First-principles data

At the rev-vdW-DF2 level, Ru(cyclo[CH2CHCHCHCHCH]) adsorbed on Ru(0001) precovered with 9.8 O per nm² (1.02 nm² of surface per periodic cell) shows a net Bader charge of the adsorbate of 0.70 e, a ΔWF on adsorption of -1.66 eV and a maximum harmonic vibrational wavenumber of the adsorbate of 3098 cm⁻¹.
At the rev-vdW-DF2 level, CH3CH2CH2C adsorbed on Mo(110) shows a net Bader charge of the adsorbate of -0.90 e, a ΔWF on adsorption, 1.12 nm² per adsorbate of -0.48 eV and a maximum harmonic vibrational wavenumber of the adsorbate of 3012 cm⁻¹.